Computed values

| Crystal | Functional | Remark | Allen-Feldman thermal conductivity at 300 K [W m⁻¹ K⁻¹] | Thermal diffusivity at 300 K [mm²/s] |
|---|---|---|---|---|
| glassy Ge–Te–S (34 at.% Ge, 30 at.% Te and 36 at.% S) | r2SCAN+rVV10 | a learned potential made the glass; this method failed its lab check; its conductivities tend to be low | 0.149 | 0.116 |
| glassy As–Te–Se (5 at.% As, 32 at.% Te and 63 at.% Se) | r2SCAN+rVV10 | a learned potential made the glass; this method failed its lab check; its conductivities tend to be low | 0.141 | 0.113 |
| glassy As–P–Te–Se (18 at.% As, 9 at.% P, 21 at.% Te and 52 at.% Se) | r2SCAN+rVV10 | a learned potential made the glass; this method failed its lab check; its conductivities tend to be low | 0.137 | 0.106 |
| glassy SiCaAlOx (Si:Ca:Al = 73:16:11) | r2SCAN+rVV10 | a learned potential made the glass; this method failed its lab check; its conductivities tend to be low | 0.855 | 0.481 |
| glassy zirconium tantalum silicon oxide (Ta/(Zr+Ta+Si) = 0.09, Si/(Zr+Ta+Si) = 0.06) | r2SCAN+rVV10 | a learned potential made the glass; this method failed its lab check; its conductivities tend to be low | 0.994 | 0.398 |
| glassy As–Se–S (13 at.% As, 56 at.% Se and 31 at.% S) | r2SCAN+rVV10 | a learned potential made the glass; this method failed its lab check; its conductivities tend to be low | 0.133 | 0.101 |
| glassy ZnGaOx (Zn:Ga = 67:33) | r2SCAN+rVV10 | a learned potential made the glass; this method failed its lab check; its conductivities tend to be low | 0.796 | 0.297 |
| glassy titanium lanthanum oxide (La/(Ti+La) = 0.14) | r2SCAN+rVV10 | a learned potential made the glass; this method failed its lab check; its conductivities tend to be low | 1.08 | 0.417 |
| glassy silicon lithium oxide (Li/(Si+Li) = 0.17) | r2SCAN+rVV10 | a learned potential made the glass; this method failed its lab check; its conductivities tend to be low | 0.937 | 0.523 |
| glassy Si–Se (46 at.% Si and 54 at.% Se) | r2SCAN+rVV10 | a learned potential made the glass; this method failed its lab check; its conductivities tend to be low | 0.192 | 0.152 |
| glassy silicon titanium magnesium oxide (Ti/(Si+Ti+Mg) = 0.16, Mg/(Si+Ti+Mg) = 0.05) | r2SCAN+rVV10 | a learned potential made the glass; this method failed its lab check; its conductivities tend to be low | 0.867 | 0.511 |
| amorphous Hf60Al20Zr14Si6 oxide | r2SCAN+rVV10 | a learned potential made the glass; this method failed its lab check; its conductivities tend to be low | 0.822 | 0.328 |
| glassy Sb–Te–Se (27 at.% Sb, 35 at.% Te and 38 at.% Se) | r2SCAN+rVV10 | a learned potential made the glass; this method failed its lab check; its conductivities tend to be low | 0.164 | 0.133 |
| glassy Si₀.₂₈₉B₀.₃₅₅N₀.₃₅₅:H (24 at.% H, density 2.616 g/cm³) | r2SCAN+rVV10 | a learned potential made the glass; the glass is under strong stress; this method failed its lab check; its conductivities tend to be low | 1.06 | 0.479 |
| amorphous As30Ge12S32Te26 | r2SCAN+rVV10 | a learned potential made the glass; this method failed its lab check; its conductivities tend to be low | 0.143 | 0.109 |
| glassy As–Se–S (26 at.% As, 43 at.% Se and 31 at.% S) | r2SCAN+rVV10 | a learned potential made the glass; this method failed its lab check; its conductivities tend to be low | 0.139 | 0.102 |
| glassy Si-Al-O-N (cation ratio Si:Al = 95:5, N/(N+O) = 0.52) | r2SCAN+rVV10 | a learned potential made the glass; this method failed its lab check; its conductivities tend to be low | 1.15 | 0.592 |
| glassy Si–Te–Se (37 at.% Si, 40 at.% Te and 23 at.% Se) | r2SCAN+rVV10 | a learned potential made the glass; this method failed its lab check; its conductivities tend to be low | 0.134 | 0.119 |
| glassy Ge–Sb–Te (38.1 at.% Ge, 9.5 at.% Sb and 52.4 at.% Te) | r2SCAN+rVV10 | a learned potential made the glass; this method failed its lab check; its conductivities tend to be low | 0.169 | 0.132 |
| amorphous Sn11Te89 | r2SCAN+rVV10 | a learned potential made the glass; this method failed its lab check; its conductivities tend to be low | 0.161 | 0.140 |
| glassy Si-Mg-La-O-N (cation ratio Si:Mg:La = 53:39:8, N/(N+O) = 0.15) | r2SCAN+rVV10 | a learned potential made the glass; this method failed its lab check; its conductivities tend to be low | 0.982 | 0.447 |
| glassy silicon zirconium oxide (Si₀.₇₅Zr₀.₂₅O₂) | r2SCAN+rVV10 | a learned potential made the glass; this method failed its lab check; its conductivities tend to be low | 0.737 | 0.416 |
| glassy Ge–Sb–Se (25 at.% Ge, 16 at.% Sb and 59 at.% Se) | r2SCAN+rVV10 | a learned potential made the glass; this method failed its lab check; its conductivities tend to be low | 0.158 | 0.118 |
| glassy Ge–As–Se–S (29 at.% Ge, 22 at.% As, 27 at.% Se and 22 at.% S) | r2SCAN+rVV10 | a learned potential made the glass; this method failed its lab check; its conductivities tend to be low | 0.171 | 0.121 |
| glassy Si–Se (11 at.% Si and 89 at.% Se) | r2SCAN+rVV10 | a learned potential made the glass; this method failed its lab check; its conductivities tend to be low | 0.127 | 0.101 |
| amorphous Ge15Se50Te35 | r2SCAN+rVV10 | a learned potential made the glass; this method failed its lab check; its conductivities tend to be low | 0.125 | 0.103 |
| glassy HfBaLaOx (Hf:Ba:La = 55:39:6) | r2SCAN+rVV10 | a learned potential made the glass; this method failed its lab check; its conductivities tend to be low | 0.591 | 0.288 |
| amorphous Si55Ge34Ca11 oxide | r2SCAN+rVV10 | a learned potential made the glass; this method failed its lab check; its conductivities tend to be low | 0.704 | 0.384 |
| amorphous Al47Si35Ti11Ba7 oxide | r2SCAN+rVV10 | a learned potential made the glass; this method failed its lab check; its conductivities tend to be low | 0.940 | 0.461 |
| glassy aluminum niobium oxide (Nb/(Al+Nb) = 0.16) | r2SCAN+rVV10 | a learned potential made the glass; this method failed its lab check; its conductivities tend to be low | 1.34 | 0.534 |
| glassy ZnGaGeOx (Zn:Ga:Ge = 42:29:29) | r2SCAN+rVV10 | a learned potential made the glass; this method failed its lab check; its conductivities tend to be low | 0.776 | 0.306 |
| glassy ZnGeOx (Zn:Ge = 72:28) | r2SCAN+rVV10 | a learned potential made the glass; this method failed its lab check; its conductivities tend to be low | 0.695 | 0.273 |